We ran r2SCAN ΔSCF on an In atom (neighbours O at 2.15, 2.18, 2.20, 2.23 and 2.33 Å; H at 1.84 Å; nearest metal In at 3.15 Å; 1.84 Å from the defect) at interstitial H (charge -1; as H on metal; nearest metals In at 1.8 Å, In at 2.3 Å, Ga at 3.2 Å, Zn at 3.5 Å and Ga at 3.5 Å) in amorphous InGaZnO4 of low density (5.53 g/cm³) (remark: not checked against measurements; a learned potential made the glass; usually not the lowest form at this charge; without the cell's charged background, about 0.2 eV higher per unit of positive charge) and found that its In 3d binding energy relative to the average for indium in the defect-free film is -0.30 eV.
We ran PBEsol ΔSCF on r2SCAN geometries on Br substituting for O in bixbyite In2O3 (space group Ia-3, cubic) (charge +3, atom: In with 4 O at 2.04 to 2.11 Å and 1 Br at 2.57 Å, 2.6 Å from the defect) (remark: such values missed their lab check, which had only other elements) and found that its In 3d binding energy shift with respect to the corresponding site in the pristine bulk is 1.54 eV and its In 3d BE shift referenced to the mean over In sites in the pristine host is 1.55 eV.